compound & symmetry & functional & remark & E$_f$ [eV atom⁻¹] & experiment \\
\hline
HfNiSi2 & P4/mmm & PBE & doubtful: it includes the strain energy of another functional's geometry & -0.4 & - \\
ordered Ga$_{0.5}$In$_{0.25}$Al$_{0.25}$Sb & No. 156 & PBE+D3 & - & -0.1 & - \\
Ga3P2As & Imm2 & PBEsol & - & -0.4 & - \\
tetragonal GeSiO$_4$ & I-4 & MS2 & doubtful: it includes the strain energy of another functional's geometry & -2.1 & - \\
orthorhombic Al$_3$P$_2$N & Cmc2$_1$ & LDA & doubtful: it includes the strain energy of another functional's geometry & -0.9 & - \\
rhombohedral HgSnSTe & R3m & MACE-MPA-0 (machine-learned potential) & - & -0.1 & - \\
TaN & P63mc & rSCAN & doubtful: it includes the strain energy of another functional's geometry & -0.9 & TaN (hexagonal): formation enthalpy -251 kJ/mol (298 K) \\
orthorhombic CTiO$_4$ & Pmn2$_1$ & SevenNet-l3i5 (machine-learned potential) & - & -1.5 & - \\
tetragonal SnGeSe$_4$ & P-42$_1$m & PBE & - & 0.0 & - \\
HfMoN2 & P-3m1 & PBEsol & - & -1.0 & - \\
monoclinic Mo$_2$W$_2$Ge$_3$Si$_5$ & Pm & PBEsol & - & -0.4 & - \\
LuAl3O6 & R3 & PBEsol & - & -3.3 & - \\